compound & space group & system & theory & remark & top zone-centre optical mode [cm⁻¹] \\
\hline
trigonal TaNb3CN3 & P3m1 & - & DFT (PBEsol) & without LO-TO splitting & 690 \\
tetragonal Sr2Fe2OS2Br2 & I4/mmm & - & MACE-MPA-0 (machine-learned potential) & without LO-TO splitting & 235 \\
rock-salt ScSe & Fm-3m & -1% biaxial strain in the (001) plane & DFT (PBEsol) & without LO-TO splitting & 263 \\
tetragonal WCo2Ni & I4/mmm & - & SevenNet-0 (machine-learned potential) & without LO-TO splitting & 231 \\
tetragonal ordered In0.8Al0.2N & I-4m2 & - & DFT (r2SCAN) & without LO-TO splitting & 661 \\
Sr4HfPbO8 & P2/m & +6.75% shear strain between [001] and [010] & DFT (r2SCAN) & without LO-TO splitting & 631 \\
trigonal In6PAs5 & P3m1 & - & DFT (r2SCAN) & without LO-TO splitting & 317 \\
rhombohedral RbLaIn2Cl6 & R3 & - & DFT (PBEsol) & without LO-TO splitting & 240 \\